First-principles data

At the HSE06 on r2SCAN geometries level, 4H-SiC (space group P6₃mc) in which Sn replaces 6.25% of the C atoms (3.0×10²¹ cm⁻³) (charge-neutral periodic doping, hexagonal site bonded to 4 silicon atoms, cell fixed to the undoped r2SCAN lattice, dopant site symmetry 3m, no spin-orbit interaction) (remark: not checked against measurements) shows a calculated band gap of the pristine host of 3.137 eV.

At the LAK on r2SCAN+rVV10 geometries level, 2H-phase WSe2 (P63/mmc) with 1.56% P-for-Se substitution (dopant concentration 5.0×10²⁰ cm⁻³) (layered bulk, periodic dopants (q = 0), undoped r2SCAN+rVV10 cell, w/o SOC) (remark: not checked against measurements) shows a calculated band gap of the pristine host of 1.201 eV.

According to TASK on r2SCAN geometries, 4H-SiC (space group P6₃mc) in which Te replaces 2.78% of the Si atoms (1.3×10²¹ cm⁻³) (ordered neutral k-site dopants, 4 C neighbors, undoped-host lattice (r2SCAN), site sym. m, w/o SOC) (remark: not checked against measurements) has a calculated band gap of the pristine host of 2.955 eV.

At the LAK on r2SCAN geometries level, InGaZnO4 (R3m) with Be on 11.1% of the Zn sites (1.4×10²¹ cm⁻³) (crystal with Ga and Zn in separate layers, periodic array of neutral dopants, at the undoped r2SCAN lattice, no spin-orbit coupling) (remark: not checked against measurements) shows a calculated band gap of the pristine host of 1.981 eV and a calculated gap between occupied and unoccupied bands of the doped supercell at the sampled k-points of 2.061 eV.

At the LAK on r2SCAN geometries level, ZnO:Mo (P63mc, [Mo] = 2.6×10²¹ cm⁻³, 6.25% of Zn sites) (periodic neutral impurities, r2SCAN lattice of the undoped host, spin-orbit coupling neglected) (remark: not checked against measurements) shows a calculated band gap of the pristine host of 1.464 eV.

According to HSE06 on r2SCAN geometries, Si3Ge:C (P-4m2, 4.17% of Si sites, [C] = 1.5×10²¹ cm⁻³) (ordered alloy, periodic array of neutral dopants, site beside 4 Si, at the undoped r2SCAN lattice, site symmetry -42m, no spin-orbit coupling) (remark: not checked against measurements) has a calculated band gap of the pristine host of 0.905 eV.

At the LAK on r2SCAN+rVV10 geometries level, 2H-MoSe2 (P63/mmc) containing 2.0×10²¹ cm⁻³ substitutional P_Se defects (6.25% of Se sites) (layered bulk, periodic dopants (q = 0), undoped r2SCAN+rVV10 cell, w/o SOC) (remark: not checked against measurements) shows a calculated band gap of the pristine host of 1.062 eV.

According to TASK on r2SCAN geometries, Si3Ge (P-4m2) with B on 1.56% of the Ge sites (1.9×10²⁰ cm⁻³) (ordered alloy, periodic array of neutral dopants, at the undoped r2SCAN lattice, no spin-orbit coupling) (remark: not checked against measurements) has a calculated band gap of the pristine host of 0.757 eV.